Calculated properties

Crystal; Symmetry; Method; Energy to give off solid Sb by the RPA [eV per Sb atom]
LiCaSb (lithium calcium antimonide); Pnma; the RPA on a reaction (on r²SCAN's orbitals); 3.18
AlSb (aluminium antimonide); -; the RPA on a reaction (on r²SCAN's orbitals); 0.65